Calculated properties

PBEsol+DMFT predicts that tetragonal Ni₄Pt₄Fe₅ in I4/m (P = 8 GPa) has a largest lasting moment of a d shell in the paramagnet of 2.223 μB and a largest instantaneous moment of a d shell of 2.593 μB.

r2SCAN gives C15 Co₂Nb in Fd3̄m (uniaxially strained by -3.6% along [111], zero transverse strain) a density of states within about 0.2 eV of the Fermi level of 1.397 states/eV per atom and a uniaxial stress, positive in tension of -18.50 GPa.

PBEsol gives CoPt12Li3 in P4/mmm a density of 17.94 g/cm³, a mean distance to the nearest neighbour of 2.698 Å, a lattice constant a of 3.823 Å, a lattice constant c of 15.33 Å and a mean distance from the Li site to its 12 nearest neighbours of 2.706 Å.

SevenNet-0 (machine-learned potential) predicts that monoclinic PbSO₃ in P2₁/m has a formation energy of -1.34 eV per atom. When PbSO3 (phase not stated) is measured, the formation enthalpy is -669.9 kJ/mol, or -1.389 eV/atom (298 K).

PBEsol gives monoclinic BiYRb₂S₄ in P2/m a mean electron effective mass of 0.39 electron masses.

r2SCAN predicts that tetragonal NiRu₂GeSi₂ in P4/mmm has a bulk modulus of 238 GPa.

PBEsol predicts that orthorhombic VTaIn₆O₈ in Pmm2 (-0.8% (001) biaxial strain) has an energy relative to the unstrained cell of 0.499 meV/atom and a mean in-plane stress, positive in tension of -0.480 GPa.

HSE06 gives an ultrathin sheet of B₂NAs an electron affinity of 3.60 eV.

PBEsol gives Nb2Rh2AlSb in I-42d a shear modulus (Hill average) of 72.31 GPa, a Young's modulus (Hill average) of 190.6 GPa, an elastic constant C11 of 261.1 GPa, an elastic constant C12 of 132.7 GPa and an elastic constant C13 of 131.4 GPa.

MACE-MPA-0 (machine-learned potential) predicts that monoclinic Cu₅Ni₂Rh in C2/m has a formation energy of 0.04 eV per atom.

rSCAN gives cubic KB₆ in Pm3̄m a density of states within about 0.2 eV of the Fermi level of 0.190 states/eV per atom.

BEEF-vdW gives tetragonal Ca₂Sr₂Sb₂Te in I4/mmm a volume of 40.0 Å³ per atom.

r²SCANh predicts that La3AsOS2 in C2/m has a calculated band gap of 1.02 eV.

AK13 gives orthorhombic ordered SrMgSi₀.₅Ge₀.₅ in Pmc2₁ (remark: doubtful) a refractive index at 589 nm of 4.816.

HSE06 predicts that tetragonal SnAuCu in I4/mmm (+2% (001) biaxial strain) has a volume of 18.7 Å³ per atom.

LDA predicts that tetragonal PbPt₂Pu₂ in P4/mbm has a net magnetic moment of 2.03 μB per atom.

PET-OMat-S (machine-learned potential) predicts that orthorhombic AlGa₂P₃ in F222 has a volume of 16.6 Å³ per atom.

PET-OMat-S (machine-learned potential) gives monoclinic Pt₄Co₂Ru₂Fe in Cm a volume of 13.8 Å³ per atom.

optPBE-vdW predicts that monoclinic C₆H₆Te₆ in P2₁/c has a mean electron effective mass of 2.40 electron masses.

RPA@PBEsol predicts that tetragonal InMn₂Ta in P4/mmm (in the ferromagnetic phase) (remark: doubtful: it includes the strain energy of another functional's geometry) has a formation energy of -0.01 eV per atom.

r²SCAN+rVV10 gives monoclinic CoPt₃Hf₄ in Pm a density of states within about 0.2 eV of the Fermi level of 0.536 states/eV per atom.

r2SCAN gives tetragonal IrFeCaGe₂ in I4̄m2 (+1.5% (100) biaxial strain) a lattice constant c of 10.87 Å, a density of 8.055 g/cm³, a mean distance to the nearest neighbour of 2.596 Å, a shortest distance from Fe to its first shell of neighbours of 2.457 Å, a longest distance from Fe to its first shell of neighbours of 2.483 Å and a strain normal to the (100) plane of -1.305 %.

r2SCAN gives triclinic NaSbV₄O₁₂ in P1̄ (+1% (001) biaxial strain) (remark: doubtful) a hole mass (harmonic mean over directions) of 4.548 m_e.

GFN1-xTB (tight binding) predicts that anatase TiO₂ in I4₁/amd (under +1.12% shear between [001] and [100]) (remark: doubtful) has a hole mass (harmonic mean over directions) of 1.205 m_e. As measured, unstrained TiO2 (anatase, I41/amd) has a hole mass of 0.8 m_e (298 K).